{"compound": "As5Ga5In2P2", "space_group": "P1", "system": "Al_In (next to 4 As), site fraction 1/4", "method": "HSE06", "remark": "doubtful: it includes the strain energy of another functional's geometry", "ΔE_sub [eV]": -0.6}
{"compound": "HfRh5Y4", "space_group": "P4/mmm", "method": "PBEsol", "C33 [GPa]": 169.1, "C44 [GPa]": 42.76, "VRH Poisson's ratio": 0.370, "polycrystalline longitudinal sound velocity [km s⁻¹]": 4.438, "vt (polycrystal) [km s⁻¹]": 2.015, "elastic-constant Debye temperature TD [K]": 254.0}
{"compound": "MoRh11Ti4", "space_group": "P4/mmm", "system": "pair arrangement: intermediate", "method": "LDA", "electronic density of states near the Fermi level (within about 0.4 eV) [states/eV per atom]": 0.908}
{"compound": "CsCl-type FeSi", "system": "Ag_Fe, doped with 12.5% silver", "method": "r²SCAN", "remark": "doubtful", "electronic density of states near the Fermi level (within about 0.4 eV) [states/eV per atom]": 0.480}